Simulation summary

Fe5Al6 [Immm], neutral Al vacancy, site 8l at 0 0.28 0.16, Al-rich by r²SCAN (remark: ends as Fe on Al's site beside a vacancy of Fe) → energy of formation 0.9 eV